{"formula": "bare cubic TaN(100), distorted versus amorphous SiO2 with 4.1 OH per nm²", "case": "initial uptake of (2,4-dimethylpentadienyl)(ethylcyclopentadienyl)ruthenium with no inhibitor, precursor supplied at 10 Pa", "xc": "transition-state theory on r2SCAN+rVV10 (no better than guessing on published processes)", "remark": "this method missed its lab check on sticking probabilities; first steps on ideal surfaces, not a film's selectivity; one patch of a glass that a learned potential made; the slab has a lower form; this approach missed its lab check on selectivity; uptake on SiO2 is rough; uptake on TaN(100) may be too high", "log10 of the uptake rate on TaN(100) over that on SiO2 (250 °C)": 7.1, "log10 of the uptake rate on TaN(100) over that on SiO2 (350 °C)": 5.8}